With rev-vdW-DF2//r2SCAN+rVV10, we obtain for AlN(10-10), with one NH2 on each top Al and one H on each top N, after replacing 2.2 NH2 per nm² by F (0.93 nm² supercell) a shift of the vacuum level from the unmodified surface (against the potential deep in the slab) of 0.58 eV.

With RPBE//r2SCAN+rVV10, we obtain for the (-111) surface of monoclinic ZrO2, bare at first, after ligand exchange of 0.8 O per nm² at a ratio of 2 F per O (1.33 nm² supercell) a shift of the vacuum level from the unmodified surface (against the potential deep in the slab) of 0.08 eV.

With RPBE//r2SCAN+rVV10, we obtain for a rearranged configuration of the OH-covered amorphous InGaZnO4 surface after exchange of 6.9 OH groups per nm² for Cl (1.16 nm² supercell) (remark: a rebuilt layer, which a real surface needn't reach; one patch of a glass that a learned potential made) a shift of the vacuum level from the unmodified surface (against the potential deep in the slab) of 1.57 eV.

With HSE06//r2SCAN+rVV10, we obtain for a rearranged NH2- and NH-terminated amorphous Si3N4 surface at an adsorbed HCl coverage of 0.9 nm⁻² (1.16 nm² supercell) (remark: a rebuilt layer, which a real surface needn't reach; one patch of a glass that a learned potential made) a shift of the vacuum level from the unmodified surface (against the potential deep in the slab) of -0.03 eV.

With rev-vdW-DF2//r2SCAN+rVV10, we obtain for hydroxylated monoclinic HfO2(-111), with 2.3 terminal OH and 2.3 bridging OH per nm², after replacing 4.6 OH per nm² by Cl (1.31 nm² supercell) a shift of the vacuum level from the unmodified surface (against the potential deep in the slab) of 1.00 eV.

Calculations on HF-modified GaN(0001) (5.7 HF adsorbed per nm², top Ga initially 75% OH-capped and 25% H2O-capped) (1.05 nm² supercell) with rev-vdW-DF2//r2SCAN+rVV10 (remark: a rebuilt layer, which a real surface needn't reach; the polar slab has an unscreened field; the starting surface has a lower form) yield a shift of the vacuum level from the unmodified surface (against the potential deep in the slab) of 0.50 eV.

With RPBE//r2SCAN+rVV10, we obtain for Si(110):H, one H on each top Si atom, after substituting Cl for 2.4 H per nm² (1.25 nm² supercell) (remark: r2SCAN+rVV10 missed its lab check on level shifts) a shift of the vacuum level from the unmodified surface (against the potential deep in the slab) of 0.45 eV.

With HSE06//r2SCAN+rVV10, we obtain for initially pristine α-Al2O3(0001) with HF adsorbed at 2.9 nm⁻² (1.37 nm² supercell) a shift of the vacuum level from the unmodified surface (against the potential deep in the slab) of 2.29 eV.

With rev-vdW-DF2//r2SCAN+rVV10, we obtain for pristine rutile TiO2(110) after substitution of 2 Br for each of 2.6 O/nm² (1.15 nm² supercell) (remark: a rebuilt layer, which a real surface needn't reach; sensitive to the slab's thickness) a shift of the vacuum level from the unmodified surface (against the potential deep in the slab) of 0.64 eV.

With RPBE//r2SCAN+rVV10, we obtain for rearranged, initially bare β-Ga2O3(010) with 5.1 O/nm² each replaced by 2 F (1.37 nm² supercell) (remark: a rebuilt layer, which a real surface needn't reach) a shift of the vacuum level from the unmodified surface (against the potential deep in the slab) of 0.11 eV.

With HSE06//r2SCAN+rVV10, we obtain for MgO(111) pre-fluorinated to 13.1 bridging F/nm², with 2.2 O/nm² subsequently replaced at 2 F per O (0.92 nm² supercell) (remark: a rebuilt layer, which a real surface needn't reach) a shift of the vacuum level from the unmodified surface (against the potential deep in the slab) of -1.44 eV.

With r2SCAN+rVV10, we obtain for HF-covered InP(110) (2.0 HF/nm², initially bare) (1.47 nm² supercell) (remark: a rebuilt layer, which a real surface needn't reach; this method missed its lab check on level shifts) a shift of the vacuum level from the unmodified surface (against the potential deep in the slab) of -0.17 eV.

With r2SCAN+rVV10, we obtain for hydroxylated rutile SnO2(110), with 4.7 terminal OH and 4.7 bridging OH per nm², after replacing 7.0 OH per nm² by F (1.29 nm² supercell) (remark: sensitive to the slab's thickness) a shift of the vacuum level from the unmodified surface (against the potential deep in the slab) of 1.77 eV.

With RPBE//r2SCAN+rVV10, we obtain for 1L-MoS2 after S → Cl exchange of 2.9 S per nm² (1.40 nm² supercell) a shift of the vacuum level from the unmodified surface (against the potential deep in the slab) of -0.13 eV.

With HSE06//r2SCAN+rVV10, we obtain for Si0.5Ge0.5(100)-(2×1), with one H on each dimer atom, after replacing 6.5 H per nm² by I (1.23 nm² cell) (remark: one random arrangement of the alloy; r2SCAN+rVV10 missed its lab check on level shifts) a shift of the vacuum level from the unmodified surface (against the potential deep in the slab) of 0.77 eV.

Calculations on the originally adsorbate-free (111) facet of bixbyite In2O3 after an uptake of 3.4 HCl per nm² (1.78 nm² supercell) with r2SCAN+rVV10 yield a shift of the vacuum level from the unmodified surface (against the potential deep in the slab) of 0.54 eV.

With r2SCAN+rVV10, we obtain for HF-adsorbed hydroxylated hexagonal La2O3(0001) (1.7 HF nm⁻², rearranged OH termination) (1.20 nm² supercell) (remark: a rebuilt layer, which a real surface needn't reach) a shift of the vacuum level from the unmodified surface (against the potential deep in the slab) of 0.29 eV.

Calculations on initially bare Ge(100), with buckled dimers (p(2×2)), after adsorbing 7.8 F per nm² (1.28 nm² cell) with RPBE//r2SCAN+rVV10 (remark: a rebuilt layer, which a real surface needn't reach; r2SCAN+rVV10 missed its lab check on level shifts) yield a shift of the vacuum level from the unmodified surface (against the potential deep in the slab) of 1.90 eV.

With rev-vdW-DF2//r2SCAN+rVV10, we obtain for the hydroxylated (0001) surface of wurtzite ZnO, bearing 5.6 bridging OH per nm², after uptake of 7.4 HF per nm² (1.08 nm² supercell) (remark: a rebuilt layer, which a real surface needn't reach; the polar slab has an unscreened field) a shift of the vacuum level from the unmodified surface (against the potential deep in the slab) of 1.73 eV.

With HSE06//r2SCAN+rVV10, we obtain for hydroxylated α-cristobalite SiO2(101) with 4.9 single silanols per nm², after adsorption of 2.5 HF per nm² (1.63 nm² supercell) a shift of the vacuum level from the unmodified surface (against the potential deep in the slab) of 0.55 eV.